Crystal	Symmetry	System	Functional	Remark	Result
orthorhombic SnGe2	Imma, no. 74	(110) face, film thickness: 8.0 Å, termination: H	r2SCAN+rVV10	doubtful: it includes the strain energy of another functional's geometry	surface energy referenced to the bulk and molecular H2 0.473 J/m²
tetragonal Ba4BiSe2	I4_1/amd, no. 141	neutral selenium vacancy, 28-site supercell	r2SCAN meta-GGA	doubtful: the average over energy may be far from the value at the Fermi level itself, and can even change the other way	N(E) within ~0.4 eV of EF 0.727 states/eV per atom
BaLa2Cu	P-3m1	-	DFT (PBEsol)	-	mass density 5.540 g cm⁻³; average distance from each atom to its closest neighbor 3.175 Å; average distance from Cu to its 6 nearest neighbors 2.894 Å
MgSc3Ir2	-	film with its surfaces parallel to the (110) planes, ca. 9 Å thick, in the ordered crystal's own setting, outermost Ir sites occupied by Pt	HISS	-	computed bandgap energy 0.00 eV